## monoclinic Pd₅Pt (C2/m), (100) surface, 6.7-Å-thick slab
r2SCAN meta-GGA results
calculated band gap: 0.00 eV

## monoclinic InSe₃Y (P2₁/m), (100) surface, 20.9-Å-thick slab
HSE12 results
calculated band gap: 2.77 eV

## monoclinic F₆MgMo (C2/m)
r2SCAN+D3(BJ) results
calculated band gap: 0.50 eV

## trigonal Co₂HfP₂ (P3̄m1), (101̄1) surface, 13.9-Å-thick slab
HSE06 hybrid DFT results
calculated band gap: 0.00 eV